{"formula": "ordered In0.5Ga0.5S0.5Te0.5", "sg": "P-3m1", "xc": "DFT (LDA)", "remark": "without LO-TO splitting", "maximum zone-center phonon frequency (no LO-TO splitting) [cm⁻¹]": 273}
{"formula": "BeNbOsGa", "sg": "F-43m", "xc": "DFT-PBEsol", "remark": "doubtful: the gap is so narrow that the bands may be inverted", "conduction-band effective mass [m_e]": 0.52}
{"formula": "Al4GaP3Se3", "sg": "Pmm2", "xc": "DFT-HSE06", "highest zone-center phonon frequency of the computed cell [cm⁻¹]": 461.9, "enthalpy of mixing ΔH_mix from the Pmm2 end members Ga5P3Se3 and Al5P3Se3 [meV atom⁻¹]": -9.087}
{"formula": "Co2In2Ge", "sg": "P-3m1", "xc": "SevenNet-0 (machine-learned potential)", "GH [GPa]": 19.84, "E_Hill [GPa]": 56.24, "elastic stiffness constant C11 [GPa]": 130.7, "elastic stiffness constant C12 [GPa]": 108.3, "elastic stiffness constant C13 [GPa]": 95.45, "elastic stiffness constant C33 [GPa]": 156.9}
{"formula": "ordered Ge0.75Si0.25", "sg": "P-4m2", "case": "under 2 GPa", "xc": "LAK", "calculated direct gap Eg,dir [eV]": 1.206}
{"formula": "Ba2GaNbO6", "sg": "Fm-3m", "case": "under biaxial strain of -1.5% in the (111) plane", "xc": "DFT-r2SCAN", "total (electronic + ionic) dielectric constant": 28.0}
{"formula": "LaMnCoGe2", "sg": "I-4m2", "xc": "HSEsol", "remark": "doubtful", "V/N [Å3/atom]": 18.6}
{"formula": "SrHfP2O8", "sg": "P-3", "xc": "HISS+SOC", "bulk modulus [GPa]": 76}
{"formula": "LiZn2GaS4", "sg": "I-42m", "xc": "optB88-vdW", "lowest q = 0 optical phonon frequency ν_opt (minus sign if imaginary) [cm⁻¹]": 96.22}
{"formula": "Mg2CuGaSe4", "sg": "I-42m", "case": "+1.6% uniaxial strain along [110]", "xc": "DFT-PBEsol", "remark": "doubtful", "relative permittivity εr (electronic contribution, averaged over directions)": 7.369, "zero-frequency electronic refractive index (directional average)": 2.715}
{"formula": "ordered Cd0.2Zn0.8S0.4Te0.6", "sg": "R3m", "xc": "rMS-RPBEl", "V/N [Å3/atom]": 26.6}
{"formula": "Cs3KRb2Au3Br3", "sg": "Cm", "xc": "CAM-B3LYP", "calculated direct gap Eg,dir [eV]": 5.856}
{"formula": "Cs2Li2HfSe4", "sg": "C222", "xc": "DFT-r2SCAN", "relative permittivity εr (electronic contribution, averaged over directions)": 3.738, "zero-frequency electronic refractive index (directional average)": 1.933}
{"formula": "Zn2SnO4 (zinc orthostannate)", "sg": "I41/amd", "case": "under 9 GPa", "xc": "DFT-r2SCAN", "calculated direct gap Eg,dir [eV]": 1.786}
{"formula": "Sn2TiS2Se4", "sg": "P-3m1", "case": "under biaxial strain of +1.5% in the (0001) plane", "xc": "r2SCAN+D3(BJ)", "V/N [Å3/atom]": 24.4}
{"formula": "ScHfAg4", "sg": "P4/mmm", "xc": "PET-MAD-S 1.6 (machine-learned potential)", "elastic stiffness constant C11 [GPa]": 111.6, "elastic stiffness constant C12 [GPa]": 111.9, "elastic stiffness constant C13 [GPa]": 74.55, "elastic stiffness constant C33 [GPa]": 170.4, "elastic stiffness constant C44 [GPa]": 50.11}
{"formula": "1T-HfSe2", "sg": "P-3m1", "case": "+1.2% shear strain between [1-100] and [11-20]", "xc": "PET-MAD-S 1.6+D3(BJ) (machine-learned potential)", "energy relative to the unstrained structure [meV atom⁻¹]": 0.549, "shearing stress [GPa]": 0.574}
{"formula": "Mg4ZnCdS6", "sg": "C2/m", "xc": "DFT-r2SCAN", "remark": "doubtful", "conduction-band effective mass [m_e]": 0.35}
{"formula": "Mg3In2O6", "sg": "R3m", "xc": "DFT-PBEsol", "formation energy from the elements [eV per atom]": -2.14}
{"formula": "VAu", "sg": "P4/nmm", "xc": "r2SCAN+SOC", "total magnetic moment per atom [μB/atom]": 0.44}
{"formula": "Rh5Ni", "sg": "P4/mmm", "xc": "MACE-MPA-0 (machine-learned potential)", "bulk modulus [GPa]": 269}
{"formula": "B2 CoFe", "xc": "r2SCAN+rVV10", "total magnetic moment per atom [μB/atom]": 2.41, "observed": "saturation moment per atom 2.5 μB (ordered CsCl type, 298 K, atomically ordered, approximate value)"}
{"formula": "ordered Ga0.2Al0.8P", "sg": "I-4", "xc": "DFT-PBEsol", "elastic stiffness constant C13 [GPa]": 65.25, "elastic stiffness constant C33 [GPa]": 129.2, "elastic stiffness constant C44 [GPa]": 60.69, "Hill-averaged Poisson ratio": 0.271, "Vickers hardness predicted by an empirical model [GPa]": 7.084, "speed of sound (longitudinal, polycrystalline) [km/s]": 7.422}
{"formula": "PbGe4S2Se3", "sg": "R3m", "xc": "DFT-r2SCAN", "lowest q = 0 optical phonon frequency ν_opt (minus sign if imaginary) [cm⁻¹]": 31.40}
{"formula": "NdCoSi3", "sg": "I4mm", "xc": "DFT-PBEsol", "total magnetic moment per atom [μB/atom]": 0.65}
{"formula": "W2Nb2CN3", "sg": "Amm2", "xc": "DFT-PBEsol", "V/N [Å3/atom]": 10.4}
{"formula": "PbSi6C7", "sg": "I-4m2", "xc": "PET-OMAD-S (machine-learned potential)", "GH [GPa]": 151.2, "E_Hill [GPa]": 359.7, "elastic stiffness constant C11 [GPa]": 430.8, "elastic stiffness constant C12 [GPa]": 30.36, "elastic stiffness constant C13 [GPa]": 121.8, "elastic stiffness constant C33 [GPa]": 330.2}
{"formula": "Rb2KPdCl4F2", "sg": "C2/m", "xc": "DFT-HSE06", "formation energy from the elements [eV per atom]": -1.72}
{"formula": "ScSeF", "sg": "C2/m", "case": "+1.5% biaxial strain in the (001) plane", "xc": "MACE-MPA-0+D3(BJ) (machine-learned potential)", "V/N [Å3/atom]": 18.2}
{"formula": "Hg4Zn2S3Se3", "sg": "P3m1", "case": "-0.75% biaxial strain in the (0001) plane", "xc": "DFT-r2SCAN", "remark": "without LO-TO splitting", "maximum zone-center phonon frequency (no LO-TO splitting) [cm⁻¹]": 318}
{"formula": "ZrPd3Si2", "sg": "P6/mmm", "xc": "DFT-r2SCAN", "bulk modulus [GPa]": 171}
{"formula": "CuAu-ordered copper indium sulfide", "sg": "P-4m2", "xc": "rSCAN", "calculated band-gap energy [eV]": 0.31, "observed": "CuInS2 (phase not stated): band gap 1.45 eV (photocathode material)"}